| formula | symmetry | case | theory | remark | surface formation energy [J m-2] |
|---|---|---|---|---|---|
| (001)-oriented rock-salt YSb surface | - | 15.3 Å film | PBEsol | - | 0.6 |
| (110)-oriented Y₅RhPd₄ surface | #123 | 7.3 Å film | PBEsol | - | 1.2 |
| Ir2ZnAl | Fm-3m | (110) surface, 10.6 Å film | r²SCAN | - | 2.3 |
| (101̄1)-oriented Sr₆Pt₂Au surface | #162 | 9.5 Å film | r2SCAN+rVV10 | - | 0.6 |
| (100)-oriented Cr₃Al₄ surface | #139 | 7.5 Å film | optB86b-vdW | doubtful: it includes the strain energy of another functional's geometry | 2.4 |
| (001)-oriented ScGe₃ surface | #63 | 5.7 Å film | SevenNet-l3i5 (machine-learned potential) | - | 0.9 |
| (110)-oriented Al₂CO surface | #122 | 9.4 Å film | HSE06 | - | 2.0 |
| (110)-oriented La₃FeC₃ surface | #63 | 13.4 Å film | HSE06 | doubtful: it includes the strain energy of another functional's geometry | 1.6 |
| (0001)-oriented Ni₂Se₃ surface | #167 | 13.0 Å film | LDA | doubtful: it includes the strain energy of another functional's geometry | 0.3 |
| (112̄0)-oriented Zr₆InC surface | #148 | 8.5 Å film | HSE06 | doubtful: it includes the strain energy of another functional's geometry | 1.8 |
| (100)-oriented ZrMn₂B₂ surface | #139 | 10.1 Å film | SevenNet-0 (machine-learned potential) | - | 2.7 |
| Ta6Ni7 | R-3m | (10-11) surface, 8.2 Å film | EAM (force field) | - | 2.3 |
| (110)-oriented ZrRuNiIn surface | #216 | 9.0 Å film | r²SCAN | - | 1.6 |
| CoPdZn2 | P4/mmm | (110) surface, 4.1 Å film | PBEsol | - | 1.6 |
| FeAuSb4 | P2/m | (110) surface, 6.3 Å film | WC | doubtful: it includes the strain energy of another functional's geometry | 0.7 |
| (100)-oriented RhPtNi₂ surface | #119 | 3.6 Å film | MACE-MPA-0 (machine-learned potential) | - | 1.9 |